Crystal & Space group & Case & Functional & Remark & Energy relative to the ordered Cm structure [meV per atom] \\
\hline
ordered HgS0.5Se0.5 & Pmn21, orthorhombic & - & GGA-PBE & doubtful: it includes the strain energy of another functional's geometry & -0.795 \\
Ga3P2As & Cm, monoclinic & Imm2 ordered phase & GGA-PBEsol & - & -2.094 \\
TaNbC2 & C2/m & R-3m order & r2SCAN+SOC & doubtful: it includes the strain energy of another functional's geometry & -1.911 \\
In5NP3As & Cc, monoclinic & Cc chemical order, 42% hetero-pairs & GGA-PBE & - & -1.407 \\